Simulation summary

Hg4As3P5 (P1) by AMSET without the carriers' screening of phonons (r2SCAN's bands fitted to HSE06's, with spin-orbit coupling) -> fraction of hole scattering due to polar phonons in the pure crystal at 600 K 94 %, AMSET p-type PF_best/PF_worst at 600 K and the optimal doping for the best axis 1.2, AMSET best-axis power factor S²σ at optimal hole doping at 600 K 17.0 μW/(cm K²), σ (p = 10¹⁹ cm⁻³, 600 K, AMSET) 61 S/cm, AMSET carrier mobility at a p-type doping level of 10¹⁹ cm⁻³ and T = 600 K 38 cm²/Vs